Calculated properties

Crystal; Space group; System; Functional; Remark; Result; experiment
tetragonal AuIr2; I4/mmm, #139; -; LDA; -; average volume per atom 15 Å³/atom; -
Cd2SnSiAs4; I-4; -; r2SCAN; -; "calculated density 5.334 g/cc; nearest-neighbor distance averaged over all atoms 2.472 angstrom; a 6.027 angstrom; c 11.51 angstrom; average bond length from Si to its 4 closest atoms 2.367 angstrom; average bond length from Sn to its 4 closest atoms 2.622 angstrom"; -
BaSrZn2SiGe; P3m1; -; r²SCAN+SOC; -; density of states within about 0.2 eV of the Fermi energy 0.213 states/eV per atom; -
orthorhombic Cd3HgTe4; Amm2, #38; -; PBEsol; -; calculated electronic band gap 0.2 eV; Cd0.75Hg0.25Te (alloy, F-43m): optical gap = 1.03 eV (film, electrodeposited, annealed at 300 C, optical absorption)
orthorhombic SnIn3Rh2; Fmm2, #42; -; HSE06; doubtful; enthalpy of mixing ΔH_mix from the I4/mcm end members RhSn2 and RhIn2 2.657 meV atom⁻¹; -
tetragonal Si5C3Ge2; I-4m2, #119; -; r2SCAN; without LO-TO splitting; highest optical phonon frequency at Γ 706 cm-1; -
TaWSe2Te2; P3m1; -; LDA; -; density of states within about 0.2 eV of the Fermi energy 0.527 states/eV per atom; -
HfGe; Cmcm; -; TM; -; density of states within about 0.2 eV of the Fermi energy 0.312 states/eV per atom; -
MnInSn; I4mm; -; r²SCAN+SOC; -; "density of states within about 0.2 eV of the Fermi energy 0.479 states/eV per atom; maximum spin magnetic moment on a single atom 3.776 μB; maximum absolute local orbital moment 0.016 μB"; -
cubic AlGa3Sb4; P-43m, #215; -; r2SCAN; -; average volume per atom 29 Å³/atom; -
trigonal Hf2ZrSSe5; P3m1, #156; -; rVV10; without LO-TO splitting; highest optical phonon frequency at Γ 300 cm-1; -
rhombohedral ZnCdMg2Se4; R3m, #160; -; PBEsol; -; calculated direct band gap 1.226 eV; -
monoclinic Ta3Nb2; C2/m, #12; -; PBEsol; -; density of states within about 0.2 eV of the Fermi energy 1.409 states/eV per atom; -
hexagonal PtCaP; P-6m2, #187; -; r2SCAN; -; "basal-plane resistivity due to electron-phonon scattering at room temperature 16.37 μΩ-cm; phonon contribution to the c-axis resistivity at room temperature 130.7 μΩ-cm; λe-ph 0.598; electronic mean free path at room temperature 5.810 nm"; -
hexagonal Al6ZrHf2; P6/mmm, #191; -; revTPSS; -; formation energy per atom -0.4 eV per atom; -
tetragonal RhIrW2; P4/mmm, #123; -; PBEsol; -; average volume per atom 15 Å³/atom; -
TiVC; Pmn21; -; r2SCAN; -; average volume per atom 12 Å³/atom; -
RhCu2In; P4/mmm; -1.2% uniaxial strain along [001]; HSE06; -; calculated electronic band gap 0.0 eV; -
monoclinic Y2MgF8; C2/m, #12; -; SevenNet-0 (machine-learned potential); -; formation energy per atom -3.9 eV per atom; -
B3 beryllium sulfide; -; +0.75% biaxial strain in the (110) plane; PBEsol; -; "strain energy Es 0.904 meV atom⁻¹; mean biaxial stress (tension positive) 1.626 GPa"; -
monoclinic Lu3La5O12; Pm, #6; -; PBEsol; -; average volume per atom 14 Å³/atom; -
cubic In2Rh; Fm-3m, #225; on the lattice of AuIn2; HSE06; -; "density of states within about 0.2 eV of the Fermi energy 0.483 states/eV per atom; mean Fermi speed 9.558 10⁵ m/s"; -
tetragonal HgFe2Y3; P4/mmm, #123; -; PET-OMat-S (machine-learned potential); not the ground state; K0 51 GPa; -
cubic HgMg3Se4; P-43m, #215; on the lattice of Mg3HgS4; PBEsol; -; calculated direct band gap 1.725 eV; -